Simulation summary

- GaPtSr (P6_3/mmc, hexagonal): GGA-PBEsol electronic DOS in a window of about ±0.2 eV centered on the Fermi energy 0.563 states/eV per atom, orientationally averaged unscreened plasma frequency 5.388 eV, ω_p (basal plane) 5.914 eV, Drude plasma energy ħω_p along the c axis 4.143 eV, bulk resistivity × MFP, directional mean 12.51 10⁻¹⁶ Ω m², (ρλ)_ab 10.98 10⁻¹⁶ Ω m²
- Al3PtLa2 (R-3m, rhombohedral), at 2 GPa: HSE lowest zone-center optical phonon frequency (negative if imaginary) 86.33 cm⁻¹
- 4H-SiC (P63mc), -0.5% biaxial strain in the (11-20) plane: HSE calculated E_gap 3.13 eV; vs measured: unstrained SiC (4H, P63mc): band gap = 3.3 eV
- AlGaCuAu (Cmme, orthorhombic): r²SCAN+SOC formation energy -0.13 eV atom⁻¹
- PbSnSr2O6 (Cm, monoclinic): SevenNet-l3i5+D3(BJ) (machine-learned potential) incompressibility 98 GPa
- Zn2Ni2NbTi (P-3m1, trigonal), uniaxial strain ∥ [1-100]: -2%: GGA-PBEsol electronic DOS in a window of about ±0.2 eV centered on the Fermi energy 0.428 states/eV per atom, energy difference ΔE with respect to the unstrained lattice 4.305 meV per atom, uniaxial tensile stress (negative in compression) -5.281 GPa
- ZnB2GeO6 (R-3): HSE calculated E_gap 6.07 eV
- PtY2N2 (I4/mmm, tetragonal): HISS+SOC (remark: doubtful) calculated direct gap E_g,dir 0.505 eV
- CdI2-type hafnium diselenide, [1-100], [11-20] shear strain component = +3.6%: rev-vdW-DF2 (remark: doubtful: two programs disagree under rev-vdW-DF2) calculated E_gap 0.17 eV; vs measured: unstrained HfSe2 (P-3m1): band gap = 1.13 eV
- Sn3SiO8 (P-4m2, tetragonal), at 2.5 GPa: HSE atomic volume 12.2 Å^3/atom
- ZnSrB2O5 (C2, monoclinic): GGA-PBEsol (remark: without LO-TO splitting) highest Γ-point phonon frequency 1342 cm⁻¹
- Cd5S4Te (P3m1, trigonal): MACE-MPA-0 (machine-learned potential) G_H 13.56 GPa, polycrystalline Young's modulus (Hill) 36.94 GPa, elastic tensor component C11 61.51 GPa, elastic tensor component C12 36.97 GPa, elastic tensor component C13 31.77 GPa, elastic tensor component C33 77.01 GPa
- Li3Rb2I5 (C2/m, monoclinic): r²SCAN effective mass of electrons 0.32 m₀
- Al3Cu (C2/c, monoclinic): EAM (force field) atomic volume 15.6 Å^3/atom
- Ga2MgGeN4 (I-42m, tetragonal): WC effective mass of electrons 0.18 m₀
- HfSb2 (P4/nmm), +6.75% shear strain between [110] and [001]: r²SCAN lowest zone-center optical phonon frequency (negative if imaginary) 60.48 cm⁻¹
- NiAgC4N4 (Cmcm): rVV10 lowest zone-center optical phonon frequency (negative if imaginary) 20.01 cm⁻¹
- Fr2CsCuF6 (Fm-3m): LDA total magnetic moment per atom 0.20 μB/atom
- Al3InP2Sb2 (Cm, monoclinic), [010], [001] shear strain component = +2.25%: DSH calculated direct gap E_g,dir 1.369 eV
- RhMnTiGe (F-43m, cubic): TASK reciprocal of the direction-averaged inverse hole effective mass 0.287 m₀
- Pb3Ge3S2Se2Te2 (Cm, monoclinic): SG4 (remark: doubtful) effective mass of electrons 0.17 m₀
- K2MoOF5 (I4mm): r²SCAN (remark: without LO-TO splitting) highest Γ-point phonon frequency 964 cm⁻¹
- Pb3CdSnS5 (R3m), -0.5% uniaxial strain along [0001]: GGA-PBEsol energy difference ΔE with respect to the unstrained lattice 0.106 meV per atom, uniaxial tensile stress (negative in compression) -0.281 GPa
- Lu4O4HF3 (Pm, monoclinic): GGA-PBEsol ε_s 14.0